Simulation summary

| Compound | Space group | System | Theory | Remark | Result |
|---|---|---|---|---|---|
| ReOF2 | - | Va_F⁰ defect (site 2 of 2) in a sheet, 32-atom cell | r²SCAN | doubtful | workfunction 6.80 eV |
| hexagonal tungsten molybdenum carbide (W5Mo2C7) | P-6m2 | Zr_W defect (site 1 of 3), 6.67% Zr | HSE06 | - | average DOS within approximately ±0.4 eV of the Fermi level 0.166 states/eV per atom |
| hexagonal Y3CBi | P6_3/mmc | - | SevenNet-l3i5 (machine-learned potential) | - | c44 0.68 GPa; Poisson's ratio νH in the Hill approximation 0.418 |
| orthorhombic GaZn4Ti4Zr4Si3 | I222 | - | PBEsol | - | average DOS within approximately ±0.4 eV of the Fermi level 0.709 states/eV per atom; mixing energy relative to ZrTiZnGa and ZrTiZnSi in the I-4m2 structure -3.594 meV/atom |